orthorhombic TlCu5S3 (Cmcm), element: Cu, temperature: 600, vacancies: 0 by PET-MAD corrected by r2SCAN, by classical dynamics -> log tracer diffusion coefficient of Cu (or its upper limit) at 600 K in the perfect crystal -5.26 log₁₀ of cm²/s, activation energy of Cu's diffusion in the perfect crystal, in dynamics under a potential corrected by DFT 0.20 eV
tetragonal Cu2S, element: Cu, temperature: 600, vacancies: 0 by PET-MAD corrected by r2SCAN, by classical dynamics -> log tracer diffusion coefficient of Cu (or its upper limit) at 600 K in the perfect crystal -4.95 log₁₀ of cm²/s, log10 of Cu's ionic conductivity (or its upper limit) at 600 K in the perfect crystal, in dynamics under a potential corrected by DFT 0.56 S/cm, activation energy of Cu's diffusion in the perfect crystal, in dynamics under a potential corrected by DFT 0.18 eV